Computed values

Calculations on CuY2B2 (Cmmm) with r2SCAN yield a magnetic moment per atom of 0.10 Bohr magnetons per atom.
Calculations on Fe2ZrB2 (I4/mmm) with r²SCAN+SOC yield a spin magnetization of 0.87 T.